Calculated properties

When Y2ZrO5 (P21/c) is calculated with DD-RSH-CAM with spin-orbit coupling, the computed band gap Eg is 6.74 eV.